HSE06 hybrid DFT gives a Co interstitial defect (Coᵢ) in monoclinic hafnium oxide (space group P2₁/c, no. 14) (charge +1, spin 1, about Ci symmetry, nucleus: Co with 4 O at 2.00 to 2.04 Å and 2 Hf at 2.48 Å, part of the defect and with the most spin) (remark: transition-metal guests' couplings missed their lab check; the orbital term is left out, and may be large) a smallest-magnitude principal value of the ⁵⁹Co hyperfine tensor of -23.9 MHz, a principal component of A(⁵⁹Co) with intermediate magnitude of -116 MHz, a largest-magnitude principal value of the ⁵⁹Co hyperfine tensor of -201 MHz and a core-polarization contribution to the isotropic hyperfine coupling of ⁵⁹Co of -235 MHz. HSE06 hybrid DFT predicts that Ga-site Co (Co_{Ga}) in IGZO (InGaZnO₄) (space group P2/m, no. 10) (Ga and Zn ordered in rows, charge +1, spin 3/2, about Cs symmetry, nucleus: Co with 5 O at 1.84 to 1.96 Å, part of the defect and with the most spin) (remark: transition-metal guests' couplings missed their lab check; the ground state is unsure; the orbital term is left out, and may be large) has a smallest-magnitude principal value of the ⁵⁹Co hyperfine tensor of 14.9 MHz, a principal component of A(⁵⁹Co) with intermediate magnitude of -159 MHz, a largest-magnitude principal value of the ⁵⁹Co hyperfine tensor of -274 MHz and a core-polarization contribution to the isotropic hyperfine coupling of ⁵⁹Co of -213 MHz.